## aqueous [Ru(C4H5NO4)(H2O)3]⁺, octahedral, doublet, ligand bound by 1 amine N and 2 carboxyl O; ligand, in any protonation state: iminodiacetate
ωB97M-V/SMD//B3LYP-D4 with no outer waters results
Wiberg bond order of the Ru–O(carboxyl) bond: 0.53
Wiberg index of the ruthenium–amine nitrogen bond: 0.47
smallest Ru–O(water) Wiberg bond index (WBI): 0.26
largest Ru–O(water) Wiberg bond index: 0.32

## aqueous-phase [Ru(C2H4NO2)2(H2O)2]+, octahedral, doublet, ligand bound by 2 amine N and 2 carboxyl O; ligand, in any protonation state: glycinate
ωB97M-V/SMD//B3LYP-D4 with no outer waters results
Wiberg bond order of the Ru–O(carboxyl) bond: 0.52
Wiberg index of the ruthenium–amine nitrogen bond: 0.39
WBI for the Ru–O_water bond: 0.31